First-principles data

LAK on r²SCAN geometries predicts that an In atom (bonded to 6 O; 3.93 Å from the defect) at interstitial H (charge -1; as H on metal; nearest metals Ga at 1.8 Å, In at 2.0 Å, Ga at 2.9 Å, In at 2.9 Å and In at 3.0 Å) in a-InGaZnO4 (remark: such values missed their lab check, which had only other elements; a learned potential made the glass; usually not the lowest form at this charge) has an indium-115 quadrupolar coupling C_Q of 103 MHz.